Calculations on polar orthorhombic ZrO2 (space group Pca2_1) with 6.25% of the cations replaced by La and 6.25% by Nb ((001) film at -2% biaxial strain, one quasi-random Zr28La2Nb2O64 cell, uniform polarization reversal through the tetragonal structure) with DFT-r2SCAN (remark: the same calculation in r2SCAN+rVV10 missed its lab check; real films switch at far lower fields) yield a forward intrinsic coercive field (maximum-slope estimate from the switching path) of 7.5 MV/cm and an intrinsic coercive field from max. dE/dP along the path, backward switching of 7.5 MV/cm.
Calculations on the reaction B-N + H2S → B-SH + H-N of one molecule with one B-N bond in sp²-bonded amorphous BN (at one 1.51 Å bond picked as typical, with the attacked B bonded to 3 N, and the leaving N to 3 B at angles of 102° and 125° to the bond) with transition-state theory on r2SCAN+rVV10 (remark: not checked against measurements; the glass is a bond-switching model; may be several orders of magnitude too high; the highest of 3 saddles; rough, as the saddle's unstable mode wasn't resolved; a higher saddle may lie on the way; no tunnelling or back reaction) yield a decadic logarithm of the rate coefficient in s⁻¹ for a molecule in the site neighbouring the bond at 25 °C of -39.6 and a log10 of the number of reactions per bond per second at 25 °C when equilibrated with the gas at 1 bar of -46.5.
With DFT-r2SCAN, we obtain for vacancy-mediated migration of Sn in dinickel silicide (Ni2Si) (Pnma) (on Ni's site, paired with a vacancy of Ni, axes b < a < c) a Q_Bader(Sn), lowest-energy state of 0.58 e, a μ(Sn) in the lowest-energy state of 0 μ_B, a defect relaxation volume in the ground state of 7.2 Å^3, a closest Sn-Ni contact in the lowest-energy structure of 2.55 Å and a closest Sn-Si contact in the lowest-energy structure of 2.63 Å.
Calculations on an O atom (neighbours Ga at 1.82 Å (which has 4 O), Ga at 1.83 Å (4 O), In at 2.10 Å (5 O)) in low-density amorphous InGaZnO4 (5.53 g/cm³) (defect-free, quenched sample 8, 1 eV broadening, energy scale calibrated to ZnO's measured peak) with r2SCAN with a full core hole (remark: not checked against measurements; a learned potential made the glass) yield a cross section at the 1st of 2 maxima in the O K-edge NEXAFS spectrum of 0.78 Mb and a σ_peak (O K-edge, 2nd of 2 peaks) of 1.23 Mb.
Calculations on the reaction O-H* + O-La(iPrCp)2* → (O)2La(iPrCp)* + iPrCpH (later ligand exchange; following O-H* + La(iPrCp)3 → O-La(iPrCp)2* + iPrCpH; the grafted La is bonded to one O and two OH of the surface) on hydroxylated hexagonal La2O3(0001) at a coverage of 10.0 OH per nm² (1.20 nm² cell) with ωB97M-V//r2SCAN+rVV10 (remark: not checked against measurements) yield a ΔE to the non-interacting products (reaction energy) of 2.00 eV, a ΔE_rxn (separated products, best site found) of 1.93 eV, a reaction energy to the adsorbed products, before desorption of 0.88 eV and an E_des of the gaseous product of 1.12 eV.
Calculations on the band of the O-H stretch of OH bonded to Hf (the 3rd highest in wavenumber of 3 such; one mode per cell) at the reacting site before the step Hf-O-H* + SiH(NMe2)3 → Hf-O-SiH(NMe2)2* + HNMe2 (earlier: HfCl4 binds at O-H and loses Cl as HCl, then H2O replaces the grafted group's Cl with OH, releasing HCl (three times)) on α-cristobalite SiO2(101) with 4.9 single silanols per nm² (1.6 nm² cell) with DFT-PBEsol yield a mean bond distance of the stretching bonds of 0.973 Å.
With RPBE, we obtain for a substitutional Rh dopant (RhTi) in hexagonal close-packed titanium (remark: the same calculation in PBEsol missed its lab check) a P_min, lowest principal value of the elastic dipole tensor Pij (P > 0 for expansion) of -4.3 eV, an intermediate eigenvalue of the elastic dipole tensor (positive for lattice expansion) of -3.4 eV and a largest eigenvalue of the defect force-dipole tensor (positive when the defect expands the lattice) of -3.4 eV.
With r2SCAN on HSE06 geometries, we obtain for La replacing Zr (LaZr) in zircon-type ZrSiO4 (charge +1, spin 1, about C1 symmetry, nucleus: O with 1 Si at 1.66 Å and 2 Zr at 2.20 to 2.30 Å, 2.26 Å from the atom with the most spin) (remark: the defect's images may have set the spin's place; in a test radical the isotropic part was over 25% off the all-electron value) an isotropic part of the ¹⁷O hyperfine tensor of -32.0 MHz and a ¹⁷O anisotropic HFCC A_aniso (A∥ = A_iso + 2A_aniso) of -27.2 MHz.
With HSE06 on r2SCAN geometries, we obtain for a Zn atom (bonded to 4 O at 1.96 to 2.01 Å) (the lower in coupling of 2 such) in gallium zinc oxide (amorphous, 1 Ga per 5 Zn) (defect-free, quenched sample 7) (remark: such values missed their lab check; a learned potential made the glass) a ⁶⁷Zn NQCC (C_Q) of -11.5 MHz.
With DFT-r2SCAN, we obtain for a free-standing wire, 0.44 nm across and running along [100], of tantalum(IV) carbide (TaC) (Fm-3m) (6 atoms per repeat, as Ta3C3) a fraction of bulk bonds broken in the ideal cut (bond cutoff 2.68 Å) of 44 % and a fraction of atoms with CN < CN_bulk in the ideal bulk-truncated structure of 100 %.
With harmonic transition-state theory on optB88-vdW//rev-vdW-DF2, we obtain for the reaction MoCp(CO)2(NO)* → MoCp(CO)(NO)* + CO* on Mo(321) precovered with 10.8 H per nm² (1.67 nm² cell) (remark: the same calculation in rev-vdW-DF2 missed its lab check on clean surfaces' barriers; an adsorbed state may be short-lived; may be too fast, as any rise to the separated fragments isn't counted) a lg(k_fwd/s⁻¹) at 200 °C of 7.7, a lg(k_fwd/s⁻¹) at 300 °C of 8.6 and a lg(k_fwd/s⁻¹) at 400 °C of 9.3.
With r2SCAN+rVV10//rev-vdW-DF2, we obtain for the reaction H2* → 2 H* on Ru(0001) precovered with 9.8 NH per nm² (1.02 nm² cell) (remark: not checked against measurements) a ΔrE for separately adsorbed species of -0.48 eV.
Calculations on gaseous SnCl3(NH2) (name: amidotrichlorotin) with G0W0@ωB97X-D3(BJ)//ωB97X-D3(BJ) yield an EB of occupied level 1 (numbered from the HOMO, degenerate levels grouped) of 11.0 eV.
With ωB97M-V//ωB97X-D3(BJ), we obtain for the insertion reaction MoO2Cl2 + GeH2 → MoO2(GeH2Cl)Cl in the gas phase an Eckart transmission coefficient for the highest-energy transition state at 100 °C of 1, an Eckart transmission coefficient for the highest-energy transition state at 200 °C of 1, an Eckart transmission coefficient for the highest-energy transition state at 300 °C of 1 and an Eckart transmission coefficient for the highest-energy transition state at 400 °C of 1.
Calculations on K replacing Ga (KGa) in β-gallia (on the Ga site with 6 O neighbours at a mean 2.00 Å, net spin 1 μB at charge -1 and 0 μB at charge -2) with DFT-HSE06 (remark: one charge is never the lowest (negative U)) yield an offset ΔQ of the potential energy curve minima for charge states -1 and -2 of 2.51 amu^½ Å and a max. atomic displacement, -1/-2 of 0.17 Å.
With LAK on r2SCAN geometries, we obtain for an In atom (with a share of the trapped electrons; neighbours O at 2.07, 2.15, 2.23 and 2.28 Å; nearest metal In at 2.83 Å; 3.31 Å from the defect) at interstitial H (charge -1; as a hydroxyl; nearest metals In at 2.6 Å, In at 3.0 Å, In at 3.0 Å, In at 3.3 Å and In at 3.3 Å) in indium zinc oxide (amorphous, 5 In per 1 Zn) (remark: such values missed their lab check, which had only other elements; a learned potential made the glass; the structure isn't a minimum in HSE06; it may ionize in a larger cell; metals trap two of the electrons, and in HSE06 such forms are almost never as stable as charge +1; includes a lasting rearrangement of the glass; the sign means little, as η is near 1) a nuclear quadrupole interaction constant C_Q(¹¹⁵In) of -304 MHz and an electric field gradient asymmetry parameter of 0.91.